Ir(111), with a quarter layer of O in fcc hollows (2×2), surface Ir atom (bonded to H and 9 Ir; 1.2 Å below the adsorbate-free surface's top heavy atom) beside the adsorbed product of the step Pt(MeCp)Me3 → C9H15Pt* + H* (Pt(MeCp)Me3 dissociates at a C-H bond of the ring's methyl), coverage 0.98 per nm² by r²SCAN on r²SCAN+rVV10 geometries (remark: the product may have lower forms) => ground-state q_Bader(Ir) -0.02 e, atoms-in-molecules (AIM) charge on Ir with the core vacancy present and its charge counted -0.21 e